When HfNi6Al6 in Immm is calculated with r2SCAN, the average Bader charge of Hf is 1.44 e, the average Bader charge of Ni is -1.60 e and the average Bader charge of Al is 1.36 e.
When Ba2AgZnSn2 in P-6m2 is calculated with r2SCAN, the unscreened Drude plasma energy is 2.92 eV, the lowest unscreened intraband plasma energy over electric-field directions is 0.37 eV, the position of the lowest plasmon resonance is 9.94 eV, the plasmonic quality factor −ε_1/ε_2 at 633 nm is 0.17, the absorptance averaged over the solar spectrum in the opaque limit is 53 % and the daylight transmittance of a 10 nm film is 44 %.
We ran r2SCAN+rVV10 on HgNbBr6 in C2/m and found that its in-plane effective electron mass m*_e,∥ is 2.8 mₑ, its electron DOS effective mass is 4.5 mₑ, its effective density of states in the conduction band at 300 K is 2.4e+20 cm^-3, its energy separation to the next conduction band of the same spin is 0.03 eV, its hole mass is 1.1 mₑ and its intralayer hole effective mass is 0.76 mₑ.
When Na2Ti6O13 in C2/m is calculated with r2SCAN, the elastic stiffness constant C11 is 149 GPa, the elastic stiffness constant C12 is 82.0 GPa, the elastic stiffness constant C13 is 85.5 GPa, the elastic stiffness constant C22 is 265 GPa, the elastic stiffness constant C23 is 97.1 GPa and the elastic stiffness constant C33 is 283 GPa.
When ordered Cs0.5Rb0.5NaS in P4mm is calculated with r2SCAN+rVV10, the nearest-neighbour Na–S distance is 2.80 Å, the nearest-neighbour Cs–S distance is 3.43 Å and the nearest-neighbour Rb–S distance is 3.49 Å.
When FrSc5Te8 in C2/m is calculated with r2SCAN+rVV10, the average Bader volume of Fr is 42.7 Å3, the average Bader volume of Sc is 11.8 Å3 and the average Bader volume of Te is 43.1 Å3.
When PtCu3Zn4 in Pmma is calculated with r2SCAN, the average Bader volume of Pt is 19.3 Å3, the average Bader volume of Cu is 12.5 Å3 and the average Bader volume of Zn is 11.8 Å3.
We ran r2SCAN on Y2Ni2Sn in P4/mbm (remark: metallic, and in good metals electrons carry most of the heat) and found that its ratio of bulk modulus to shear modulus is 2.46, its longitudinal sound velocity is 4.51 km s⁻¹, its shear sound velocity is 2.32 km s⁻¹, its average sound velocity is 2.59 km s⁻¹, its characteristic Debye temperature Θ is 285 K and its κ_ph,min is 0.70 W/m·K.
When Sc3PdGa3Ge2 in P-62m is calculated with r2SCAN, the ε_2^inter(3 eV) is 17 and the ε_2^inter(5 eV) is 9.8.
We ran r2SCAN+rVV10 on La7BCl12 in R-3 and found that its partial DOS of La 5d states at E_F per eV and La atom is 0.53, its partial DOS of La 4f states at E_F per eV and La atom is 0.061, its partial DOS of B 2p states at E_F per eV and B atom is 0.029 and its partial DOS of Cl 3p states at E_F per eV and Cl atom is 0.020.
We ran r2SCAN on Cu2Zn in I41/amd and found that its partial DOS of Cu 3d states at E_F per eV and Cu atom is 0.090 and its partial DOS of Zn 3d states at E_F per eV and Zn atom is 0.007.
When hafnium tungstate in P-3m1 is calculated with r2SCAN+rVV10, the electron DOS effective mass is 1.9 mₑ, the effective density of states in the conduction band at 300 K is 6.5e+19 cm^-3, the CB1–CB2 separation is 0.00 eV, the hole mass is 4.2 mₑ, the m_dh* is 13 mₑ and the valence-band effective DOS at 300 K is 1.2e+21 cm^-3.